Calculated properties

| compound | space group | functional | result |
|---|---|---|---|
| AgMgInF₆ | P4₂nm, #102 | r2SCAN | n-type DOS effective mass 0.52 m₀; effective density of states for electrons at T = 300 K 9.5e+18 cm⁻³; energy separation between the two lowest conduction bands 1.49 eV; hole effective mass 4.5 m₀; effective hole mass for density of states calculations 20 m₀; effective density of states for holes at T = 300 K 2.3e+21 cm⁻³ |
| Ba₂Mo₃O₁₀ | C2/m, #12 | r2SCAN+U | magnetic moment per atom 0.0 μ_B/atom |
| RhPtZn₆ | Pmm2, #25 | r2SCAN | formation energy -0.4 eV atom⁻¹ |
| RuRhGa₂ | P4/mmm, #123 | r2SCAN | G 105 GPa; Young's modulus 272 GPa; Poisson ratio (ν) 0.29; ρ 10.6 g/cm3; K 221 GPa; universal elastic anisotropy index 0.00 |
| MnScF7 | P21 | r2SCAN+U | energy offset ΔE to the next same-spin valence band 0.18 eV |
| HgIn₂Bi | Fm3̄m, #225 | r2SCAN+rVV10 | Hg 5d partial density of states at the Fermi level per eV per Hg atom 0.008; In 5s partial density of states at the Fermi level per eV per In atom 0.11; In 5p partial density of states at the Fermi level per eV per In atom 0.27; Bi 6s partial density of states at the Fermi level per eV per Bi atom 0.043; Bi 6p partial density of states at the Fermi level per eV per Bi atom 0.27 |
| LaAu₃Ga₃ | Pmmn, #59 | r2SCAN | DOS at EF with SOC 0.30 per eV per atom |
| ZrPdAl | P6̄2m, #189 | r2SCAN | interband contribution to ε2 at 0.5 eV 25; interband contribution to ε2 at 0.75 eV 36; interband contribution to ε2 at 1 eV 33; interband contribution to ε2 at 1.25 eV 30; interband contribution to ε2 at 1.5 eV 31; interband contribution to ε2 at 2 eV 28 |